{"formula": "Bi₈Se₃S", "sg": "P3m1, #156", "xc": "GFN1-xTB (tight binding)", "remark": "doubtful: it relaxed to a cell whose proportions differ from the given one's by over 8%", "min. optical phonon freq. at Γ (imag. as negative) [1/cm]": 29.55}
{"formula": "Ga₄TeSe₃", "sg": "P3m1, #156", "case": "under uniaxial strain of +1% in the [0001] direction", "xc": "SevenNet-0+D3(BJ) (machine-learned potential)", "min. optical phonon freq. at Γ (imag. as negative) [1/cm]": 17.29}
{"formula": "MnFe₆Co", "sg": "P4/mmm, #123", "xc": "MEAM (force field)", "min. optical phonon freq. at Γ (imag. as negative) [1/cm]": 105.3}
{"formula": "Pb₃O₂S", "sg": "P3̄m1, #164", "xc": "MACE-MPA-0 (machine-learned potential)", "min. optical phonon freq. at Γ (imag. as negative) [1/cm]": -136.2}
{"formula": "nitratine (NaNO₃)", "case": "external pressure of 8 GPa", "xc": "PBEsol", "min. optical phonon freq. at Γ (imag. as negative) [1/cm]": -26.66}
{"formula": "Hf2ZrTaO8", "sg": "Amm2", "xc": "MACE-MPA-0 (machine-learned potential)", "min. optical phonon freq. at Γ (imag. as negative) [1/cm]": -86.66}
{"formula": "ScVMo₂", "sg": "P2/m, #10", "xc": "PET-MAD-S 1.6 (machine-learned potential)", "min. optical phonon freq. at Γ (imag. as negative) [1/cm]": 150.6}
{"formula": "WSe₃", "sg": "Pm3̄m, #221", "xc": "r2SCAN", "min. optical phonon freq. at Γ (imag. as negative) [1/cm]": -61.04}
{"formula": "Ni₂PAs", "sg": "P6̄m2, #187", "case": "biaxially strained by +2% in the (0001) plane", "xc": "LDA", "min. optical phonon freq. at Γ (imag. as negative) [1/cm]": 93.54}
{"formula": "MnCu₂", "sg": "Pnma, #62", "xc": "SevenNet-0 (machine-learned potential)", "remark": "doubtful: it relaxed to a cell whose proportions differ from the given one's by over 8%", "min. optical phonon freq. at Γ (imag. as negative) [1/cm]": 27.97}
{"formula": "MnCoNiGe", "sg": "F4̄3m, #216", "xc": "PET-OMat-S (machine-learned potential)", "min. optical phonon freq. at Γ (imag. as negative) [1/cm]": 166.9}
{"formula": "WMoSe₄", "sg": "P6̄m2, #187", "case": "biaxially strained by +4.5% in the (0001) plane", "xc": "GFN1-xTB (tight binding)", "min. optical phonon freq. at Γ (imag. as negative) [1/cm]": 14.60}